Computed values

Task: estimate the r2SCAN+rVV10 result for orthorhombic Ag2InSn intermetallic (space group Cmmm, #65) ((010) in-plane biaxial strain of +2%, no out-of-plane cell relaxation).
Answer: mean Fermi velocity 11.63 10⁵ m/s

Task: estimate the PBEsol result for tetragonal Sn3Al intermetallic (space group P4/mmm, #123) (with the lattice vectors of In3Al) (remark: doubtful).
Answer: mean Fermi velocity 10.15 10⁵ m/s

Q: What does r2SCAN give for tetragonal AuIn intermetallic (space group P4/mmm, #123) (uniaxial strain ∥ [001]: +3%) (remark: doubtful)?
A: The mean Fermi velocity is 12.54 10⁵ m/s.

Q: What does PBEsol give for orthorhombic hafnium titanium germanide (HfTiGe2) (space group Amm2, #38) (+2% equibiaxial strain in (001)) (remark: doubtful)?
A: The mean Fermi velocity is 3.550 10⁵ m/s.

Task: estimate the LDA result for tetragonal Cr2MnFe intermetallic (space group P4/mmm, #123) (remark: doubtful).
Answer: mean Fermi velocity 1.965 10⁵ m/s

Task: estimate the PBEsol result for PtCoO2 delafossite (+0.75% equibiaxial strain in (11-20)) (remark: doubtful).
Answer: mean Fermi velocity 6.042 10⁵ m/s

Task: estimate the PBE result for alpha-titanium (uniaxial strain ∥ [1-100]: +1.5%) (remark: doubtful).
Answer: mean Fermi velocity 2.521 10⁵ m/s

Task: estimate the LDA result for hexagonal hafnium zirconium nitride (HfZrN2) (space group P-6m2, #187) (+0.8% equibiaxial strain in (0001)) (remark: doubtful).
Answer: mean Fermi velocity 4.806 10⁵ m/s

Task: estimate the r2SCAN result for rhombohedral WHfCSi (space group R3m, #160).
Answer: mean Fermi velocity 3.729 10⁵ m/s

Q: What does RPBE give for hexagonal GaAlNSb (space group P-6m2, #187)?
A: The mean Fermi velocity is 2.918 10⁵ m/s.

Q: What does vdW-DF2 give for monoclinic Ga2HgSn intermetallic (space group Cm, #8) (remark: doubtful)?
A: The mean Fermi velocity is 11.07 10⁵ m/s.

Task: estimate the WC result for cubic ZnAl intermetallic (space group Fd-3m, #227) (with the lattice vectors of LiAl).
Answer: mean Fermi velocity 13.48 10⁵ m/s